silver aluminum diselenide [Pna21] was studied in HSE06, where its formation enthalpy equals -0.77 eV per atom. Within r2SCAN+D3(BJ), BiSb5Se9 [P31m] is found to have a formation enthalpy of -0.30 eV per atom. Mo3PtSe2S2Te4 [Cm] was studied in revTPSS (remark: doubtful: it includes the strain energy of another functional's geometry), where its formation enthalpy equals -0.42 eV per atom. AuPdCa2 [P21/m] was studied in SevenNet-0 (machine-learned potential), where its formation enthalpy equals -0.78 eV per atom. Sn3TaTe4S2Se2 [Pm] was studied in rev-vdW-DF2, where its formation enthalpy equals -0.33 eV per atom. Within HSE06, Ru3Zr3Ge2Si [P-62m] is found to have a formation enthalpy of -1.04 eV per atom. Within LDA, Ga2AgPd8 [C2/m] (remark: doubtful: it includes the strain energy of another functional's geometry) is found to have a formation enthalpy of -0.33 eV per atom. Within r2SCAN+D3(BJ)+SOC, a 2D sheet of InBi3Sb2Te9 [Cm] (1 monolayer) (remark: doubtful: it includes the strain energy of another functional's geometry) is found to have a formation enthalpy of -0.13 eV per atom. ordered Cd0.4Hg0.2Zn0.4S [Cm] was studied in PET-OMat-S (machine-learned potential), where its formation enthalpy equals -0.60 eV per atom. Within PBEsol, VNiO4 [C2/m] (remark: doubtful) is found to have a formation enthalpy of -1.68 eV per atom. ordered Ge2Sn0.5Si0.5N4 [R3m] was studied in LDA (remark: doubtful: it includes the strain energy of another functional's geometry), where its formation enthalpy equals -0.36 eV per atom. Ta4SrO11 [P6322] was studied in optPBE-vdW, where its formation enthalpy equals -3.19 eV per atom. AlGaBaS4 [P4/nbm] was studied in PBEsol, where its formation enthalpy equals -1.36 eV per atom. SnRaLi2Se4 [I-42m] was studied in MS-PBEl, where its formation enthalpy equals -1.20 eV per atom. Within PBEsol, ordered CuAlTe0.5Se0.5S [P1] is found to have a formation enthalpy of -0.61 eV per atom. Pd9TaSb2 [P4/mmm] was studied in PBEsol, where its formation enthalpy equals -0.43 eV per atom. NbV3O8 [Pm] was studied in HSE06 (remark: doubtful: it includes the strain energy of another functional's geometry), where its formation enthalpy equals -2.59 eV per atom. Within PBEsol, Sc4AsSe3 [I4/mmm] is found to have a formation enthalpy of -1.65 eV per atom. Sn4Cu4Pd3Ni5 [Pmmm] was studied in optB86b-vdW (remark: doubtful: it includes the strain energy of another functional's geometry), where its formation enthalpy equals -0.18 eV per atom. Ga2In2La3 [C2/m] was studied in PBEsol, where its formation enthalpy equals -0.57 eV per atom. Within WC, Hf8B5C3 [I4/mmm] (remark: doubtful: it includes the strain energy of another functional's geometry) is found to have a formation enthalpy of -0.62 eV per atom. Au4RhY5 [P4/mmm] was studied in PBEsol, where its formation enthalpy equals -0.85 eV per atom. Sb2Te2Se3 [C2/m] was studied in SevenNet-l3i5+D3(BJ) (machine-learned potential) (remark: doubtful: it relaxed to a cell whose proportions differ from the given one's by over 8%), where its formation enthalpy equals -0.06 eV per atom. Within HSE06, ordered Ga0.75Al0.25P0.625Sb0.375 [R3m] is found to have a formation enthalpy of -0.35 eV per atom. ordered Zr1.5Ti0.5CoNiGe2 [Pm] was studied in r2SCAN+rVV10, where its formation enthalpy equals -0.73 eV per atom. Cu5Ag [Amm2] was studied in HSE06 (remark: doubtful: it includes the strain energy of another functional's geometry), where its formation enthalpy equals 0.07 eV per atom. Within r²SCAN, Y2TaNb3Ge4 [C222] is found to have a formation enthalpy of -0.68 eV per atom. Within r2SCAN+rVV10, Ga6Co5Mn [Immm] (remark: doubtful: it includes the strain energy of another functional's geometry) is found to have a formation enthalpy of -0.19 eV per atom. ordered Zn0.5Cd0.5WSe4 [P2] was studied in AM05 (remark: doubtful: it includes the strain energy of another functional's geometry), where its formation enthalpy equals -0.14 eV per atom. MoW5Ta6 [Immm] was studied in PBEsol, where its formation enthalpy equals -0.11 eV per atom. Within LDA, a 2D sheet of GeBi2Se4 [R3m] (1 monolayer) is found to have a formation enthalpy of -0.26 eV per atom. Co8FeRu5Ni2 [I-42m] was studied in r²SCAN (remark: doubtful), where its formation enthalpy equals 0.14 eV per atom.